Calculations on the gas-phase ligand exchange WH3F3 + BH3 → WH4F2 + BH2F with ωB97X-D3(BJ) yield a newly formed W–H bond distance in product 1 of 1.68 Å, a Mayer's bond order for the new tungsten-hydrogen bond in the first-listed product of 0.91, a partial atomic charge (Hirshfeld) on W in product 1 of 0.62 e, a B-F distance (new bond, second product) of 1.32 Å, a second-product Mayer bond order for the newly created B–F bond of 1.21 and a B Hirshfeld charge (product 2) of 0.26 e.